Computed values

| formula | symmetry | case | method | remark | result | measured |
|---|---|---|---|---|---|---|
| tetragonal RhRuSrP2 | I-4m2 | (100) face, 7.9 Å thick layer | HSE03 | - | density of states within about 0.2 eV of the Fermi level 0.310 states/eV per atom | - |
| rhombohedral Pb3Mg2S3Se2 | R3m | (11-20) face, 6.0 Å thick layer | DFT-r2SCAN | - | surface energy 0.57 J/m2 | - |
| trigonal Pd25Ge9 | P-3 | Au_Pd center (next to 3 Ge and 9 Pd), 1 out of 25 | MGGAC | - | density of states within about 0.4 eV of the Fermi level 0.402 states/eV per atom | - |
| La2SiO5 | P21/c | Nb substituting for Si, 1 in 4 | DFT-HSE06 | - | calculated widest gap near the Fermi level 3.137 eV; calculated gap between filled and empty levels 1.946 eV; net spin moment of the cell 1 μB; largest spin moment on one atom 0.339 μB | La2SiO5 (P21/c): optical gap = 4.94 eV (undoped, indirect Tauc plot, diffuse reflectance) |
| hexagonal Cs4Rb2SbBi | P-6m2 | Ba_Cs center (next to 1 Bi, 4 Cs, 3 Rb and 3 Sb), 1 out of 16 | DFT-PBEsol | - | density of states within about 0.4 eV of the Fermi level 0.261 states/eV per atom | - |
| orthorhombic Al3Ga4N7 | Imm2 | - | PET-OMAD-S (machine-learned potential) | - | volume 11.0 Å³/atom | - |
| Cd2P3I | C2/c | Te substituting for I, 1 in 6 | r²SCAN+D4 | - | substitution energy 1.54 eV | - |
| SrCaLa2Ag2Te6 | Pm | - | TM | - | calculated band gap 0.74 eV | - |
| ZrPtGa | P-62c | Y substituting for Zr, 1 in 12 | DFT-r2SCAN | - | substitution energy -0.14 eV | - |
| tetragonal SnInPd2Sr | P4/nmm | (100) face, 9.3 Å thick layer | DFT-HSE06 | doubtful: it includes the strain energy of another functional's geometry | surface energy 0.81 J/m2 | - |
| Hf2Au3Cu | P4mm | (110) surface, 4.9 Å film | r²SCAN+rVV10 | - | work function 4.53 eV | - |
| tetragonal LiRbTe | P4/nmm | - | DFT-HSE06 | - | calculated widest gap near the Fermi level 3.082 eV; calculated gap between filled and empty levels 3.082 eV | - |
| orthorhombic SnAuPd4As2 | Immm | - | DFT (LDA) | doubtful: it includes the strain energy of another functional's geometry | formation energy -0.30 eV/atom | - |
| Ti3VCN3 | R3m | - | DFT-PBEsol | without LO-TO splitting | highest zone-center phonon 689 cm-1 | - |
| monoclinic ScLiAs2O7 | C2 | N_O center (site 1 of 4), 1 out of 21 | DFT-HSE06 | doubtful | calculated widest gap near the Fermi level 2.959 eV | - |
| ScZrRu2 | Fm-3m | (110) surface, 6.8 Å film | DFT-r2SCAN | - | mean distance to the nearest neighbour 2.731 Å; distance between the film's outermost nuclei 4.722 Å; shortest distance between two atoms 2.707 Å | - |